Within r²SCAN, rhombohedral CaPbB₂O₆ (R3̄, rhombohedral) is found to have a me* (DOS) of 1.2 m_0, a 300 K effective density of conduction-band states NC of 3.2e+19 cm⁻³, an energy of the next conduction band above the lowest one of 4.74 eV, a mh* of 2.8 m_0, a mh* (DOS) of 8.6 m_0 and a NV (300 K) of 6.3e+20 cm⁻³.
Within r2SCAN+rVV10, monoclinic TiCoCsSe₃ (P2₁/m, monoclinic) is found to have a me* (DOS) of 1.9 m_0, a 300 K effective density of conduction-band states NC of 6.4e+19 cm⁻³, a spacing of the two lowest conduction bands in the spin channel of the CBM of 0.07 eV, a mh* of 2.6 m_0, a mh* (DOS) of 4.3 m_0 and a NV (300 K) of 2.2e+20 cm⁻³.
Within r2SCAN+rVV10, monoclinic CuTlAsCl₆ (C2, monoclinic) is found to have a me* (DOS) of 9.8 m_0, a 300 K effective density of conduction-band states NC of 7.7e+20 cm⁻³, a spacing of the two lowest conduction bands in the spin channel of the CBM of 2.20 eV, a mh* of 1.9 m_0, a mh* (DOS) of 3.2 m_0 and a NV (300 K) of 1.4e+20 cm⁻³.
Tl2U3TiO12 (R-3m) was studied in r²SCAN, where its me* (DOS) equals 6.9 m_0, its 300 K effective density of conduction-band states NC equals 4.6e+20 cm⁻³, its energy of the next conduction band above the lowest one equals 0.06 eV, its mh* equals 2.9 m_0, its mh* (DOS) equals 8.3 m_0 and its NV (300 K) equals 6e+20 cm⁻³.